{"compound": "a 5-atom Ir cluster on TiN(111), with a full layer of O in the places of the next N", "system": "lowest flat-lying form", "method": "r2SCAN+rVV10", "remark": "an idealized termination", "shortest Ir-Ir bond length in the cluster [Å]": 2.35, "shortest adsorbate–O(surface) distance [Å]": 1.98, "Q_Bader of the cluster [e]": 1.37, "cluster-projected net spin moment, Hirshfeld scheme [Bohr magnetons]": 4.9, "energy to detach the cluster from the support with its shape held frozen (positive if bound) [eV]": 2.89}